We ran r2SCAN ΔSCF on a Ga atom (with a share of the trapped electrons; neighbours O at 1.91, 1.92 and 1.99 Å; nearest metal Zn at 2.59 Å; 1.39 Å from the defect) at an O vacancy (charge 0; the missing O was bonded to 1 Ga and 2 Zn; nearest metals Ga at 1.4 Å, Zn at 1.5 Å, Zn at 2.1 Å, Zn at 3.1 Å and In at 3.5 Å) in amorphous InGaZnO_x (In/Ga/Zn molar ratio 2/1/3) (remark: not checked against measurements; a learned potential made the glass) and found that its Ga 2p core-level binding energy shift relative to the Ga average in the defect-free film is -0.37 eV. When a Ga atom (neighbours O at 1.81, 1.82, 1.85 and 1.88 Å; nearest metal Ga at 2.93 Å) in amorphous In-Ga-Zn oxide (In:Ga:Zn = 3:2:1) (defect-free, quenched sample 4) is calculated with LAK ΔSCF on r2SCAN geometries (remark: not checked against measurements; a learned potential made the glass), the Ga 2p core-level binding energy shift relative to the Ga average in the defect-free film is -0.03 eV. When a Ga atom (neighbours O at 1.83, 1.85 and 1.87 Å; H at 1.63 Å; nearest metal Zn at 2.97 Å; 1.63 Å from the defect) at an O vacancy holding two H (charge 0; as two H on metals; the missing O was bonded to 1 In, 1 Ga and 2 Zn; nearest metals Ga at 1.8 Å, Zn at 2.1 Å, In at 2.4 Å, Zn at 2.6 Å and Ga at 3.3 Å) in amorphous InGaZnO_x (In/Ga/Zn molar ratio 1/1/4) is calculated with HSE06 ΔSCF on r2SCAN geometries (remark: not checked against measurements; a learned potential made the glass), the Ga 2p core-level binding energy shift relative to the Ga average in the defect-free film is 0.34 eV. We ran r2SCAN ΔSCF on a metal with a share of the trapped electrons at an O vacancy (charge 0) in amorphous InGaZnO_x (In/Ga/Zn molar ratio 4/1/1) (remark: not checked against measurements; a learned potential made the glass; some sites aren't minima in HSE06) and found that its Ga 2p BE shift vs. the defect-free film's Ga mean (average of 8 Ga sites) is -0.39 eV, its lowest shift in Ga 2p core-electron binding energy (ΔCEBE) among 8 gallium sites, measured from the gallium mean in the defect-free film is -0.88 eV, its ΔBE(Ga 2p) relative to the Ga mean in the defect-free film (max of 8 Ga sites) is -0.09 eV and its 1σ scatter in ΔEB(Ga 2p) over 8 sites where the atom is Ga is 0.25 eV. We ran r2SCAN ΔSCF on HSE06 geometries on a Ga atom (bonded to 2 N at 1.91 to 1.94 Å and 1 Ga at 2.47 Å; 2.5 Å from the defect's centre; 1.4 Å into the GaN from the interface at the Ga face (0001) of GaN) at an N vacancy with added F (charge 0; 0.2 Å into the GaN from the interface at the Ga face (0001) of GaN) in a stack of SiO2/GaN (polar faces) (remark: atoms' shifts narrowly missed their lab check; one small model of the interface) and found that its ΔBE (Ga 2p, same atom, with defect minus without) is -0.42 eV. We ran r2SCAN ΔSCF on a Ga atom (with a share of the trapped electrons; neighbours O at 1.88, 1.89 and 1.95 Å; nearest metal Ga at 2.41 Å; 2.83 Å from the defect) at interstitial H (charge -1; as a hydroxyl; nearest metals Ga at 2.4 Å, Ga at 2.6 Å, Ga at 2.8 Å, Ga at 2.8 Å and Ga at 2.9 Å) in amorphous Ga2O3 (a-Ga2O3) (remark: not checked against measurements; a learned potential made the glass; metals trap two of the electrons; without the cell's charged background, about 0.2 eV higher per unit of positive charge) and found that its Ga 2p core-level binding energy shift relative to the Ga average in the defect-free film is -0.24 eV. When a Ga atom (neighbours O at 1.86, 1.87, 1.89 and 2.18 Å; H at 1.72 Å; nearest metal Ga at 2.87 Å; 1.72 Å from the defect) at an O vacancy holding one H (charge -1; as H on metal; the missing O was bonded to 2 Ga and 1 Zn; nearest metals Ga at 1.8 Å, Ga at 1.9 Å, Ga at 3.1 Å, Ga at 3.1 Å and Zn at 3.3 Å) in amorphous GaZnO_x (Ga/Zn = 2/1) is calculated with r2SCAN ΔSCF (remark: not checked against measurements; a learned potential made the glass; metals trap two of the electrons; without the cell's charged background, about 0.2 eV higher per unit of positive charge), the Ga 2p core-level binding energy shift relative to the Ga average in the defect-free film is 0.48 eV. We ran HSE06 ΔSCF on r2SCAN geometries on a Ga atom (neighbours O at 1.82, 1.83 and 1.85 Å; H at 1.58 Å; nearest metal Ga at 3.07 Å; 1.58 Å from the defect) at an O vacancy holding one H (charge +1; as H on metal; the missing O was bonded to 3 Ga; nearest metals Ga at 1.9 Å, Ga at 2.0 Å, Ga at 2.1 Å, Ga at 3.0 Å and Ga at 3.5 Å) in amorphous GaZnO_x (Ga/Zn = 5/1) (remark: not checked against measurements; a learned potential made the glass; without the cell's charged background, about 0.2 eV higher per unit of positive charge) and found that its Ga 2p core-level binding energy shift relative to the Ga average in the defect-free film is -0.52 eV. When a Ga atom (neighbours O at 1.82, 1.84, 1.85 and 1.91 Å; nearest metal Ga at 3.02 Å) in amorphous In-Ga-Zn oxide (In:Ga:Zn = 1:3:6) (defect-free, quenched sample 8) is calculated with HSE06 ΔSCF on r2SCAN geometries (remark: not checked against measurements; a learned potential made the glass), the Ga 2p core-level binding energy shift relative to the Ga average in the defect-free film is 0.01 eV. When a Ga atom (with a share of the trapped electrons; neighbours O at 1.86, 1.93 and 1.93 Å; nearest metal Ga at 2.55 Å; 1.32 Å from the defect) at an O vacancy (charge 0; the missing O was bonded to 2 Ga and 1 Zn; nearest metals Ga at 1.3 Å, Ga at 1.5 Å, Zn at 3.1 Å, Ga at 3.9 Å and In at 3.9 Å) in low-density amorphous InGaZnO4 (5.24 g/cm³) is calculated with r2SCAN ΔSCF (remark: not checked against measurements; a learned potential made the glass), the Ga 2p core-level binding energy shift relative to the Ga average in the defect-free film is -0.41 eV. We ran PBEsol ΔSCF on r2SCAN geometries on Re on Ga's site in CuAu-I ordered InGaAs2 (P-4m2) (In and Ga in alternate (001) planes (the real alloy is mostly random), charge 0, atom: Ga with 4 As at 2.48 to 2.51 Å, 4.1 Å from the defect) (remark: such values missed their lab check, which had only other elements; one k-point can split like atoms by about 0.3 eV) and found that its EB(Ga 2p) − EB(Ga 2p, perfect crystal) is -0.15 eV. We ran r2SCAN ΔSCF on a Ga atom (neighbours O at 1.82, 1.85 and 1.86 Å; H at 1.57 Å; nearest metal Ga at 3.14 Å; 1.57 Å from the defect) at an O vacancy holding one H (charge -1; as H on metal; the missing O was bonded to 1 In and 2 Ga; nearest metals In at 1.7 Å, Ga at 1.9 Å, Ga at 2.4 Å, In at 3.2 Å and Ga at 3.4 Å) in amorphous In-Ga oxide (In:Ga = 2:1) (remark: not checked against measurements; a learned potential made the glass; it may ionize in a larger cell; metals trap two of the electrons, and in HSE06 such forms are almost never as stable as charge +1; without the cell's charged background, about 0.2 eV higher per unit of positive charge) and found that its Ga 2p core-level binding energy shift relative to the Ga average in the defect-free film is -0.47 eV.